PBE+U run on SrFeNbO5 (C2/c) finished: mean atomic volume = 14.5 Å^3/atom
GGA-PBEsol run on Ga2AlN3 (R3) finished: me* = 0.22 m_0
GGA-PBEsol run on ordered Ba0.5Sr0.5ZrO3 (P4/mmm), P4/mmm ordering, 33% unlike pairs (remark: doubtful: it includes the strain energy of another functional's geometry) finished: E − E(Imm2 ordering) = 15.17 meV/atom
GGA-PBEsol run on ScInO3 (R3c), -1% (0001) biaxial strain finished: mean atomic volume = 12.0 Å^3/atom